Simulation summary

Ba2SrPb2O7 (space group Cmc21) by r2SCAN => ΔHf -2.09 eV per atom
YCu2Ga2 (space group I4/mmm) by r2SCAN => ΔHf -0.48 eV per atom